Computed values

| Compound | Symmetry | Theory | Result | expt. |
|---|---|---|---|---|
| RbOH | Cmc21 | r2SCAN meta-GGA | electron density of states mass 0.41 m_e; effective density of conduction states at 300 K 6.7e+18 per cm³; distance to the next conduction band 1.48 eV; hole mass 2.9 m_e; hole density of states mass 5.0 m_e; effective density of valence states at 300 K 2.8e+20 per cm³ | - |
| AgPdSn2F11 | C2/m | r2SCAN meta-GGA | electron density of states mass 5.0 m_e; effective density of conduction states at 300 K 2.8e+20 per cm³; distance to the next conduction band of its spin 0.22 eV; hole mass 5.2 m_e; hole density of states mass 12 m_e; effective density of valence states at 300 K 1.1e+21 per cm³ | - |
| Li3TmSc2Se6 | C2/m | r2SCAN meta-GGA | electron density of states mass 1.4 m_e; effective density of conduction states at 300 K 4e+19 per cm³; distance to the next conduction band 0.30 eV; hole mass 0.70 m_e; hole density of states mass 1.8 m_e; effective density of valence states at 300 K 5.8e+19 per cm³ | - |
| Na3LiPa2S6 | C2/m | r2SCAN meta-GGA | electron density of states mass 11 m_e; effective density of conduction states at 300 K 9.3e+20 per cm³; distance to the next conduction band of its spin 0.00 eV; hole density of states mass 30 m_e; effective density of valence states at 300 K 4.1e+21 per cm³; distance to the next valence band of its spin 2.35 eV | - |
| Ba2LuPaO6 | Fm-3m | r2SCAN meta-GGA | electron density of states mass 43 m_e; effective density of conduction states at 300 K 7.1e+21 per cm³; distance to the next conduction band 0.56 eV; hole mass 1.1 m_e; hole density of states mass 8.2 m_e; effective density of valence states at 300 K 5.9e+20 per cm³ | - |
| CdGe3Br8 | R-3m | r2SCAN+rVV10 | electron density of states mass 0.61 m_e; effective density of conduction states at 300 K 1.2e+19 per cm³; distance to the next conduction band 0.45 eV; hole mass 2.1 m_e; hole density of states mass 8.4 m_e; effective density of valence states at 300 K 6.1e+20 per cm³ | - |
| Al5Sb3Te3 | Pmm2 | r2SCAN+rVV10 | electron density of states mass 0.77 m_e; effective density of conduction states at 300 K 1.7e+19 per cm³; distance to the next conduction band 0.00 eV; hole mass 0.78 m_e; hole density of states mass 1.7 m_e; effective density of valence states at 300 K 5.7e+19 per cm³ | - |
| NiTiTaO6 | P4_2nm | r2SCAN+U | electron density of states mass 8.1 m_e; effective density of conduction states at 300 K 5.8e+20 per cm³; distance to the next conduction band of its spin 0.00 eV; hole mass 1.9 m_e; hole density of states mass 1.9 m_e; effective density of valence states at 300 K 6.7e+19 per cm³ | - |
| Ca2ZrMoO6 | P-1 | r2SCAN+U | electron density of states mass 2.1 m_e; effective density of conduction states at 300 K 7.6e+19 per cm³; distance to the next conduction band of its spin 0.93 eV; hole mass 5.9 m_e; hole density of states mass 9.1 m_e; effective density of valence states at 300 K 6.9e+20 per cm³ | - |
| MnTa2(P2O7)3 | P2_1/c | r2SCAN+U | electron density of states mass 4.8 m_e; effective density of conduction states at 300 K 2.7e+20 per cm³; distance to the next conduction band of its spin 0.00 eV; distance to the conduction bottom of the other spin 0.03 eV; hole mass 46 m_e; hole density of states mass 12 m_e | - |
| CsTiVBr6 | C2 | r2SCAN+U+rVV10 | electron density of states mass 14 m_e; effective density of conduction states at 300 K 1.3e+21 per cm³; distance to the next conduction band of its spin 0.07 eV; hole density of states mass 25 m_e; effective density of valence states at 300 K 3.1e+21 per cm³; distance to the next valence band of its spin 0.00 eV | - |
| Ra2InRuO6 | Fm-3m | r2SCAN meta-GGA | electron density of states mass 2.8 m_e; effective density of conduction states at 300 K 1.2e+20 per cm³; distance to the next conduction band of its spin 0.08 eV; hole mass 3.4 m_e; hole density of states mass 5.0 m_e; effective density of valence states at 300 K 2.8e+20 per cm³ | - |
| TlZnPdF6 | Imma | r2SCAN meta-GGA | electron density of states mass 11 m_e; effective density of conduction states at 300 K 9.4e+20 per cm³; distance to the next conduction band of its spin 0.39 eV; hole mass 3.0 m_e; hole density of states mass 8.4 m_e; effective density of valence states at 300 K 6.1e+20 per cm³ | - |
| C32H30S2 | P-1 | r2SCAN+rVV10 | electron density of states mass 5.6 m_e; effective density of conduction states at 300 K 3.3e+20 per cm³; distance to the next conduction band 1.06 eV; hole mass 6.4 m_e; hole density of states mass 7.2 m_e; effective density of valence states at 300 K 4.9e+20 per cm³ | - |
| C18H13BrN2O2 | Pc | r2SCAN+rVV10 | electron density of states mass 2.8 m_e; effective density of conduction states at 300 K 1.2e+20 per cm³; distance to the next conduction band 0.00 eV; hole mass 3.9 m_e; hole density of states mass 4.1 m_e; effective density of valence states at 300 K 2.1e+20 per cm³ | - |
| KNbMoO6 | P3 | r2SCAN meta-GGA | electron density of states mass 14 m_e; effective density of conduction states at 300 K 1.3e+21 per cm³; distance to the next conduction band 0.11 eV; hole mass 9.7 m_e; hole density of states mass 21 m_e; effective density of valence states at 300 K 2.4e+21 per cm³ | - |
| TlCa2MnCl8 | P2/m | r2SCAN+U+rVV10 | electron density of states mass 5.0 m_e; effective density of conduction states at 300 K 2.8e+20 per cm³; distance to the next conduction band of its spin 3.63 eV; hole mass 1.6 m_e; hole density of states mass 2.4 m_e; effective density of valence states at 300 K 9.3e+19 per cm³ | - |
| BaAg2OsCl8 | P-1 | r2SCAN+rVV10 | electron density of states mass 9.6 m_e; effective density of conduction states at 300 K 7.4e+20 per cm³; distance to the next conduction band of its spin 0.00 eV; hole mass 6.2 m_e; hole density of states mass 6.4 m_e; effective density of valence states at 300 K 4e+20 per cm³ | - |
| LiBa2Ge3 | Fddd | r2SCAN meta-GGA | electron density of states mass 3.4 m_e; effective density of conduction states at 300 K 1.6e+20 per cm³; distance to the next conduction band 0.00 eV; hole mass 1.3 m_e; hole density of states mass 1.9 m_e; effective density of valence states at 300 K 6.8e+19 per cm³ | - |
| Ba2AgScO4 | P4/mmm | r2SCAN meta-GGA | electron density of states mass 2.8 m_e; effective density of conduction states at 300 K 1.2e+20 per cm³; distance to the next conduction band 1.35 eV; hole mass 1.3 m_e; hole density of states mass 2.0 m_e; effective density of valence states at 300 K 7.2e+19 per cm³ | - |
| Na2LiMnCl6 | P1 | r2SCAN+U | electron density of states mass 9.3 m_e; effective density of conduction states at 300 K 7.1e+20 per cm³; distance to the conduction bottom of the other spin 2.63 eV; hole mass 3.2 m_e; hole density of states mass 2.2 m_e; effective density of valence states at 300 K 8.4e+19 per cm³ | - |
| LiNdTi2O6 | Pmc2_1 | r2SCAN meta-GGA | electron density of states mass 7.3 m_e; effective density of conduction states at 300 K 4.9e+20 per cm³; distance to the next conduction band 0.00 eV; hole mass 5.0 m_e; hole density of states mass 8.6 m_e; effective density of valence states at 300 K 6.4e+20 per cm³ | - |
| Fr2MnCl6 | Fm-3m | r2SCAN+U+rVV10 | electron density of states mass 2.2 m_e; effective density of conduction states at 300 K 8.4e+19 per cm³; distance to the next conduction band of its spin 0.16 eV; hole mass 3.4 m_e; hole density of states mass 11 m_e; effective density of valence states at 300 K 8.6e+20 per cm³ | - |
| Ba2La2MnW2O12 | R-3m | r2SCAN+U | electron density of states mass 5.3 m_e; effective density of conduction states at 300 K 3e+20 per cm³; distance to the next conduction band of its spin 0.05 eV; hole mass 3.6 m_e; hole density of states mass 7.0 m_e; effective density of valence states at 300 K 4.7e+20 per cm³ | - |
| C14H15NO2 | P-1 | r2SCAN+rVV10 | electron density of states mass 3.2 m_e; effective density of conduction states at 300 K 1.4e+20 per cm³; distance to the next conduction band 0.17 eV; hole mass 9.4 m_e; hole density of states mass 8.5 m_e; effective density of valence states at 300 K 6.2e+20 per cm³ | - |
| RaAl2Si2O8 | P-3 | r2SCAN meta-GGA | electron density of states mass 0.47 m_e; effective density of conduction states at 300 K 8.2e+18 per cm³; distance to the next conduction band 2.09 eV; hole mass 5.8 m_e; hole density of states mass 15 m_e; effective density of valence states at 300 K 1.4e+21 per cm³ | - |
| Mg2Pb | Fm-3m | r2SCAN meta-GGA | electron density of states mass 1.3 m_e; effective density of conduction states at 300 K 3.7e+19 per cm³; distance to the next conduction band 0.00 eV; hole mass 0.23 m_e; hole density of states mass 1.2 m_e; effective density of valence states at 300 K 3.1e+19 per cm³ | hole mass 0.35 m_e |
| CsRbMgSn | Amm2 | r2SCAN meta-GGA | electron density of states mass 0.26 m_e; effective density of conduction states at 300 K 3.3e+18 per cm³; distance to the next conduction band 0.22 eV; hole mass 2.2 m_e; hole density of states mass 3.3 m_e; effective density of valence states at 300 K 1.5e+20 per cm³ | - |
| C12H10Cl2N2S2 | Cc | r2SCAN+rVV10 | electron density of states mass 11 m_e; effective density of conduction states at 300 K 9.4e+20 per cm³; distance to the next conduction band 0.00 eV; hole mass 6.6 m_e; hole density of states mass 7.1 m_e; effective density of valence states at 300 K 4.8e+20 per cm³ | - |
| Hg3SnTe2Cl6 | C2/m | r2SCAN+rVV10 | electron density of states mass 0.36 m_e; effective density of conduction states at 300 K 5.5e+18 per cm³; distance to the next conduction band 0.80 eV; hole mass 2.2 m_e; hole density of states mass 5.7 m_e; effective density of valence states at 300 K 3.4e+20 per cm³ | - |
| K2BeH4 | Pnma | r2SCAN meta-GGA | electron density of states mass 1.7 m_e; effective density of conduction states at 300 K 5.6e+19 per cm³; distance to the next conduction band 0.00 eV; hole mass 3.1 m_e; hole density of states mass 5.5 m_e; effective density of valence states at 300 K 3.2e+20 per cm³ | - |
| C24H32N2O4 | P-1 | r2SCAN+rVV10 | electron density of states mass 5.9 m_e; effective density of conduction states at 300 K 3.6e+20 per cm³; distance to the next conduction band 0.45 eV; hole mass 3.2 m_e; hole density of states mass 4.2 m_e; effective density of valence states at 300 K 2.2e+20 per cm³ | - |